Q: What does DFT (PBEsol) give for the (100) surface of Fe2As [P4/nmm] (5.4 Å film)?
A: The net spin moment is 1.53 μB/atom.

Task: estimate the r2SCAN meta-GGA result for substitutional Ta on the Hf site in HfTi₄N₅ [R3̄m] (1 in 4).
Answer: mean density of states in a window of roughly ±0.4 eV centred on E_F 0.405 states/eV per atom

Q: What does SCAN give for CoNiSi₄ [R3̄m]?
A: The mean density of states in a window of roughly ±0.4 eV centred on E_F is 0.188 states/eV per atom.

Task: estimate the HSE06@PBE result for lithium tellurite [C2/c].
Answer: calculated E_g 4.57 eV

Q: What does WC give for substitutional Sb on the Te site in a sheet of ScTeI (25% Sb)?
A: The calculated widest DOS gap near the Fermi level E_F is 0.576 eV and the calculated HOMO-LUMO gap is 0.000 eV.

Task: estimate the DFT (PBEsol) result for a (112̄0)-oriented surface of GaAl₄As₃Sb₂ [R3m] (8.3 Å film).
Answer: calculated E_g^dir 1.129 eV

Task: estimate the r2SCAN+D4+SOC result for substitutional In on the Cd site in CdHg₂ZnTe₄ [I4̄] (1 in 4) (remark: doubtful: it includes the strain energy of another functional's geometry).
Answer: substitution energy E_sub 0.87 eV

Q: What does PBE+D3(BJ) give for a neutral C antisite on the Si site in silicon carbide [Cmmm] (28-atom cell, C-rich)?
A: The E_form is 1.96 eV.

Task: estimate the DFT (PBE) result for a (110) film of Cu (about 10 Å thick, with Ni for the outermost Cu) (remark: doubtful).
Answer: mean density of states in a window of roughly ±0.2 eV centred on E_F 0.893 states/eV per atom and spin polarization P close to the Fermi level -51.39 %

Q: What does PBEsol+U give for WMoO4 [Cmmm]?
A: The calculated E_g is 0.00 eV.

Q: What does DFT-LDA give for a (112̄0)-oriented surface of CdHgTe₂ [P3m1] (4.6 Å film)?
A: The calculated E_g is 1.79 eV.

Q: What does r2SCAN+D3(BJ) give for substitutional P on the Se site (site 2 of 4) in TaMoSe₄ [P3̄m1] (1 in 24)?
A: The a-axis lattice constant is 3.377 Å, the c-axis length is 25.80 Å, the avg. dopant–NN distance (3 neighbors) is 2.430 Å and the atomic volume change ΔΩ/Ω_0 is -0.314 %.

Task: estimate the AM05 result for substitutional Cd on the Hg site in LaHg [P4/mmm] (under +3% of biaxial strain in the (001) plane, 25% Cd).
Answer: mean density of states in a window of roughly ±0.4 eV centred on E_F 1.094 states/eV per atom

Q: What does DFT (PBE) give for a (112̄0)-oriented surface of Ti₂InC MAX phase (7.8 Å film) (remark: doubtful: it includes the strain energy of another functional's geometry)?
A: The surface energy is 2.31 J/m2.

Task: estimate the r2SCAN meta-GGA result for substitutional Au on the Pt site in Cs₂PtC₂ [P3̄m1] (1 in 6) (remark: doubtful).
Answer: substitution energy E_sub 1.24 eV

Task: estimate the DFT (PBEsol) result for a neutral missing Al atom in Zr₂AlN MAX phase (32-atom cell).
Answer: mean density of states in a window of roughly ±0.4 eV centred on E_F 0.469 states/eV per atom

Q: What does WC give for CsCaBrCl₂ [P4/mmm] (remark: doubtful: it includes the strain energy of another functional's geometry)?
A: The mixing energy relative to CsCaBr₃ and CsCaCl₃ in the Pm3̄m structure is 2.509 meV/atom.

Q: What does DFT (PBEsol) give for substitutional Au on the Ni site in nickel(II) oxide [R3̄m] (1 in 14)?
A: The substitution energy E_sub is 3.12 eV.

Q: What does r2SCAN meta-GGA give for NaLi3TiSe4 [P-43m]?
A: The hole conductivity effective mass (directional harmonic mean) is 1.546 m0.

Task: estimate the PW91 result for the (010) surface of Ba6SiGeI4 [Fdd2] (7.1 Å film).
Answer: ionisation energy 2.00 eV

Task: estimate the PET-OMAD-S (machine-learned potential) result for a neutral W-on-Ge antisite in W5Ge3 [P63/mcm] (32-atom cell, Ge-rich).
Answer: E_form 0.17 eV

Q: What does DFT (PBE) give for neutral interstitial N in ZrTaC₂ [R3̄m] (28-atom cell, from the pure elements)?
A: The E_form is 3.44 eV.

Task: estimate the MS2 result for InGaAlP₃ [P3m1].
Answer: calculated E_g 1.59 eV

Task: estimate the PET-MAD-S 1.6+D3(BJ) (machine-learned potential) result for a two-dimensional crystal of bismuth iodide [P3̄1m] (2 layers).
Answer: cleaving energy 0.19 J/m2

Task: estimate the DFT (PBE) result for a neutral missing Zn atom in HgZnTe₂ [P4̄m2] (32-atom cell).
Answer: average outward breathing displacement of the defect's nearest neighbours -0.148 Å and largest atomic shift in the host crystal 0.161 Å

Task: estimate the r2SCAN meta-GGA result for substitutional Pd on the Ir site in ThIr₃B₂ [P6/mmm] (1 in 18).
Answer: substitution energy E_sub 0.59 eV

Q: What does rSCAN give for a (112̄0)-oriented surface of GaAlAsSb [R3m] (10.5 Å film) (remark: doubtful: it includes the strain energy of another functional's geometry)?
A: The surface energy is 0.59 J/m2.

Q: What does LDA (VWN) give for AlGa₃P₄ [P4̄3m] (remark: doubtful: it includes the strain energy of another functional's geometry)?
A: The mixing energy relative to GaP and AlP in the F4̄3m structure is 3.301 meV/atom.

Q: What does PET-OMAD-S+D3(BJ) (machine-learned potential) give for hafnium disulphide [P6₃mc]?
A: The atomic volume is 20.6 Å^3/atom.

Task: estimate the DFT (PBEsol) result for a (100)-oriented surface of SnPb₂Se₂Te [Immm] (4.3 Å film).
Answer: surface energy 0.24 J/m2

Task: estimate the DFT (PBE) result for the (11-20) surface of In2PAs [P3m1] (8.6 Å film).
Answer: average distance from each atom to its closest neighbor 2.572 Å, z_max − z_min of the slab's atomic positions 7.093 Å and smallest interatomic separation 2.522 Å

Task: estimate the DFT (PBEsol) result for Zr₂CO [P4/mmm].
Answer: a-axis lattice constant 3.257 Å, c-axis length 4.595 Å, density ρ 7.168 g cm⁻³, average distance from each atom to its closest neighbor 2.297 Å and smallest interatomic separation 2.297 Å